Sb2AsS2 (space group C2/m, no. 12), (20-1) slab by r2SCAN+rVV10 → E_vac − E_VBM 4.5 eV
CaMn2As2 (space group P-3m1, no. 164), (10-11) slab by r2SCAN meta-GGA → surface energy per unit area 0.6 J/m²
MgB4 (space group Pnma) by r2SCAN meta-GGA → maximum directional lattice thermal conductivity at 300 K from the Boltzmann transport equation with r2SCAN 17.07 W m⁻¹ K⁻¹
Bi6SeO12 (space group R-3, no. 148) by HSE06 hybrid DFT → theoretical Eg (direct) 3.25 eV
aluminium chloride (AlCl3) (space group C2/m, no. 12), (010) slab by r2SCAN+rVV10 → surface energy per unit area 0.1 J/m²
BaMn2O4 (space group P21/m, no. 11), (010) slab by r2SCAN meta-GGA → surface energy per unit area 0.4 J/m²
BaPtSi (space group P213, no. 198), (210) slab by r2SCAN meta-GGA → E_vac − EF 3.0 eV
WSi (space group Cmcm, no. 63) by r2SCAN meta-GGA → ρ 12.48 g/cc, E_hull (compound itself excluded from the hull) 194 meV atom⁻¹, cohesive energy 6.36 eV per atom, density of states at the Fermi energy 0.34 per eV per atom
chlorogermane (GeH3Cl) (space group Cmc21, no. 36) by rev-vdW-DF2 → total magnetic moment per atom 0.0 Bohr magnetons per atom
Nb2NiAs (space group P21/m, no. 11) by phonons alone in r2SCAN, at 300 K → electron MFP at 300 K (r²SCAN, incl. SOC correction if any) 3.4 nm, phonon-limited electrical resistivity at 300 K (r2SCAN, including any spin-orbit correction) 51.92 μΩ·cm
InSbSe (space group Pnma, no. 62) by rev-vdW-DF2 → ρ 5.76 g/cc, E_hull (compound itself excluded from the hull) 26 meV atom⁻¹
LiHoSe2 (space group R-3m, no. 166) by r2SCAN meta-GGA → shear modulus 28 GPa, Young's modulus E 70 GPa
Al2SiO5 (space group Pnnm) by Boltzmann equation in r2SCAN+rVV10 → off-diagonal share of the lattice thermal conductivity at 300 K from r2SCAN Boltzmann transport 5.92 %, ratio of maximum to minimum directional lattice thermal conductivity at 300 K from the Boltzmann transport equation with the r2SCAN functional 2.01, worst-direction phonon thermal conductivity kph at 300 K (Boltzmann transport, r2SCAN) 8.10 W m⁻¹ K⁻¹, average frequency-normalised phonon linewidth at 300 K (Boltzmann transport, r2SCAN) 1.43 %, average κL at 300 K (BTE, r2SCAN) 13.02 W m⁻¹ K⁻¹, average κ_lat (r2SCAN+vdW, 300 K, grain size 20 nm) 4.86 W m⁻¹ K⁻¹ [experimental value: thermal conductivity 7.57 W/(m K) (andalusite, polycrystal, 298 K)]
chalcopyrite MgSiAs2 (space group I-42d) by derived from AMSET without the carriers' screening of phonons (r2SCAN's bands fitted to HSE06's, with spin-orbit coupling), and from the phonons' Boltzmann equation (r2SCAN) → dimensionless figure of merit at 600 K, optimised over electron concentration, with the phonon thermal conductivity scaled from 300 K 0.102
alpha-gallium germanium telluride by r2SCAN, of the electrons alone, at long wavelengths → birefringence Δn 0.484, index of refraction (n) 3.207
rhombohedral BiAlO3 by r2SCAN+rVV10 → ρ 8.58 g/cc, E_hull (compound itself excluded from the hull) 30 meV atom⁻¹, cohesive energy 5.31 eV per atom [experimental value: density 8.201 g/cm³ (perovskite, from unit-cell volume)]
Ba2Ag3In (space group Cm) by r2SCAN meta-GGA → compression modulus 34 GPa
Er2TeSe (space group R3m, no. 160) by r2SCAN+rVV10 → formation enthalpy -1.8 eV per atom
defect chalcopyrite CdAl2Te4, (110) slab by r2SCAN+rVV10 (remark: may be polar) → surface energy per unit area 0.6 J/m²
Ag3VO4 (space group I-42m) by HSE06 hybrid DFT → theoretical Eg (direct) 2.35 eV
Al2Si2O7 (space group C2/c) by HSE06 hybrid DFT → theoretical band gap 7.2 eV
Fe8Ir (space group I4/mmm), (310) surface by r2SCAN meta-GGA → surface energy per unit area 2.6 J/m²
Zr3AuS (space group Cmcm, no. 63) by r2SCAN meta-GGA → shear modulus 45 GPa, Young's modulus E 121 GPa
Sc2SbS (space group Pnma, no. 62), (102) slab by r2SCAN+rVV10 → E_vac − EF 3.5 eV